Computed values

Q: What does DD-RSH-CAM give for substitutional iridium on the silicon site in ZrSiO4 (#141)?
A: The nearest-neighbour Ir–O distance, charge state +3 is 1.72 Å, the Ir displacement from the ideal lattice site, charge state +3 is 0.32 Å, the nearest-neighbour Ir–O distance, charge state +2 is 1.74 Å, the Ir displacement from the ideal lattice site, charge state +2 is 0.31 Å, the nearest-neighbour Ir–O distance, charge state +1 is 1.80 Å and the Ir displacement from the ideal lattice site, charge state +1 is 0.00 Å.